Calculated properties

formula & space group & system & functional & remark & net spin moment [μB/atom] & measured \\
\hline
Ni$_{2}$Cu$_{6}$Ru & Immm & - & r2SCAN & - & 0.28 & - \\
Fe$_{3}$Si$_{4}$ & C2/m & (010) surface, 5.4 Å thin film & r2SCAN & doubtful & 0.80 & - \\
Co8Al & I4/mmm & (101) surface, 9.4 Å film & BLYP & - & 1.37 & - \\
CoMgO$_{3}$ & R$\bar{3}$ & (0001) surface, 13.5 Å thin film & PBEsol & - & 0.20 & - \\
Ni$_{2}$PtCo$_{2}$ & R$\bar{3}$m & (10$\bar{1}$1) surface, 8.9 Å thin film & r2SCAN+rVV10 & - & 1.16 & - \\
Y6MnSn2 (10-10) surface & No. 189 & slab thickness = 7.0 Å & optB88-vdW & - & 0.04 & - \\
Pt$_{2}$MnSc & I4/mmm & (100) surface, 8.2 Å thin film & PBEsol & - & 1.05 & - \\
MnMg$_{3}$O$_{4}$ & I4/mmm & (100) surface, 8.5 Å thin film & PBEsol & not the ground state & 0.62 & - \\
NiCoMo & P3m1 & - & rev-vdW-DF2+SOC & - & 0.26 & - \\
Fe$_{4}$Ge & I4/m & (110) surface, 13.1 Å thin film & HSE12s & - & 2.44 & - \\
NiRb$_{2}$Br$_{5}$ & I4mm & (100) surface, 18.6 Å thin film & HSE06 & - & 0.12 & - \\
MnBiSe2Br & Pnma & (010) surface, 8.0 Å film & HSEsol & not the ground state & 1.00 & - \\
CuTbGe & P6$_{3}$mc & - & r2SCAN & - & 2.01 & - \\
Ni$_{4}$Pt$_{3}$CoFe & Cm & - & LDA & - & 0.90 & - \\
Fe & P6/mmm & (11-20) surface, 5.7 Å film & r2SCAN & - & 2.87 & - \\
CrNbTe$_{5}$ & P2$_{1}$/m & - & MS-B86bl & - & 0.41 & - \\
SnEuF$_{7}$ & P2$_{1}$ & (001) surface, 8.1 Å thin film & PBEsol+SOC & - & 0.66 & - \\
ScMnFe2C & P4/mmm & - & HSE12 & - & 1.59 & - \\
Ni$_{2}$Ba$_{6}$S$_{3}$O$_{5}$ & C2 & - & PBEsol+U & - & 0.25 & - \\
Ni$_{3}$Mg & P6$_{3}$/mmc & (0001) surface, 8.2 Å thin film & r2SCAN & - & 0.41 & - \\
ULiO$_{3}$ & R3c & (11$\bar{2}$0) surface, 10.8 Å thin film & HSE06 & - & 0.20 & - \\
AlMn$_{2}$Mo & Fm$\bar{3}$m & - & PBEsol & - & 0.26 & - \\
IrBaGeO$_{6}$ & P312 & (11$\bar{2}$0) surface, 7.7 Å thin film & HSE06 & not the ground state & 0.19 & - \\
ZnMn$_{2}$C & R$\bar{3}$m & (11$\bar{2}$0) surface, 5.6 Å thin film & PBEsol & - & 1.03 & - \\
GaCo$_{5}$B$_{2}$ & Immm & - & r2SCAN & doubtful: it relaxed to a cell whose proportions differ from the given one's by over 8% & 0.75 & - \\
Ga$_{2}$NiRh$_{3}$ & P4/mmm & (110) surface, 8.4 Å thin film & HSE06 & - & 0.33 & - \\
Co$_{2}$Ir$_{3}$W & C2/m & (110) surface, 7.6 Å thin film & PBEsol & - & 0.48 & - \\
SmRbSe$_{2}$ & R$\bar{3}$m & - & r2SCAN+SOC & - & 1.25 & - \\
NiPd$_{6}$Co$_{2}$ & Fmmm & - & r2SCAN & - & 0.77 & - \\
SnNiRh$_{2}$ & Fm$\bar{3}$m & - & optPBE-vdW & - & 0.24 & saturation moment per atom = 0.15 μB (L2_1 Heusler, 4.2 K, in 66 kOe field) \\
Ba2TmCu3O6 & P4/mmm & - & r2SCAN & - & 0.19 & - \\
V$_{2}$Hf$_{2}$S$_{4}$TeSe$_{3}$ & - & isolated sheet & rVV10 & - & 0.19 & - \\